DFT results

| Formula | Space group | System | Functional | Remark | Result |
|---|---|---|---|---|---|
| LaHfF7 | P21 | - | r2SCAN meta-GGA | without LO-TO splitting | maximum zone-center phonon frequency (no LO-TO splitting) 632 cm-1 |
| AsSbSnZn | #9 | electron transport | r2SCAN + SOC | The undoped crystal's own electrons and holes change the coefficient by 10 μV/K or more up to 10¹⁸ per cm³ at 600 K and up to 10¹⁹ at 900 K, and the second set's often at heavier doping and lower temperature too. Those values hang on the gap, and on giving electrons and holes the same relaxation time. r2SCAN usually makes a gap too narrow. HSE06 gives these bands a gap of 0.45 eV | absolute Seebeck coefficient S(T = 300 K) at doping level N = 1e+18 cm⁻³ -84 μV K⁻¹; absolute Seebeck coefficient S(T = 300 K) at doping level N = 1e+19 cm⁻³ -82 μV K⁻¹; absolute Seebeck coefficient S(T = 300 K) at doping level N = 1e+20 cm⁻³ -69 μV K⁻¹ |